{"formula": "a-Al2O3 with F coverage of 7.2 nm⁻²", "case": "surface Al atom (bonded to 4 O and F, and to N of the adsorbate; 1.7 Å below the adsorbate-free surface's top heavy atom) beside intact adsorbed aniline, coverage 0.90 per nm²", "xc": "PBEsol ΔSCF on r2SCAN+rVV10 geometries", "remark": "its lab check passed, but had no case like this; one small patch, and a learned potential made the glass; the surface is metastable, as it has a lower form; a bond of the surface opens", "Al 2p3/2 binding energy shift relative to the substrate peak [eV]": 0.29}